Simulation summary

| formula | case | method | Cl(3p) character of the hole left by vertical ionisation [%] | rms radius of the hole orbital for vertical ionization [Å] |
|---|---|---|---|---|
| gaseous ZrCl4 | name: zirconium tetrachloride | ωB97M-V//ωB97X-D3(BJ) | 100 | 2.4 |